Calculated properties

BEEF-vdW predicts that Fe$_{4}$Co$_{2}$PtNi$_{3}$ in Amm2, orthorhombic has a density of states within about 0.2 eV of the Fermi energy of 0.796 states/eV per atom, a spin polarization near E$_{F}$ of -57.35 % and a maximum spin magnetic moment on a single atom of 2.802 Bohr magnetons.
DFT-PBEsol gives FePdNi in P$\bar{6}$m2, hexagonal a density of states within about 0.2 eV of the Fermi energy of 0.807 states/eV per atom, a mean magnitude of the group velocity on the Fermi surface of 3.329 10⁵ m/s, a spin polarization near E$_{F}$ of -65.29 %, a Voigt–Reuss–Hill shear modulus of 81.44 GPa, a VRH Young's modulus of 215.4 GPa and a maximum spin magnetic moment on a single atom of 2.859 Bohr magnetons.
PBEsol+U+SOC predicts that Y$_{5}$P$_{4}$S in Immm, orthorhombic has a density of states within about 0.2 eV of the Fermi energy of 0.177 states/eV per atom.
DFT (LDA) predicts that Nb$_{4}$W$_{3}$Mo$_{2}$ in P$\bar{3}$m1, trigonal has a density of states within about 0.2 eV of the Fermi energy of 0.531 states/eV per atom.
DFT-HSE06 predicts that cubic PuAl$_{3}$ (remark: not the ground state; doubtful) has a density of states within about 0.2 eV of the Fermi energy of 0.908 states/eV per atom, a spin polarization near E$_{F}$ of 61.71 % and a maximum spin magnetic moment on a single atom of 4.831 Bohr magnetons.
DFT-r2SCAN gives Tl2AsBi in I-42d (+2.4% biaxial strain in the (110) plane, other dimensions held) a density of states within about 0.2 eV of the Fermi energy of 0.156 states/eV per atom and a mean biaxial stress (tension positive) of 1.808 GPa.
DFT-PBEsol predicts that AgCu in R$\bar{3}$m, rhombohedral (+0.75% uniaxial strain along [0001]) has a density of states within about 0.2 eV of the Fermi energy of 0.285 states/eV per atom, a mean magnitude of the group velocity on the Fermi surface of 12.17 10⁵ m/s, a strain energy of 0.482 meV/atom and an axial stress under uniaxial loading (tensile positive) of 1.412 GPa.
DFT-r2SCAN gives MgZrZn in P4/nmm (+3% shear strain between [100] and [001]) a density of states within about 0.2 eV of the Fermi energy of 0.522 states/eV per atom, a strain energy of 3.442 meV/atom and a shearing stress of 1.864 GPa.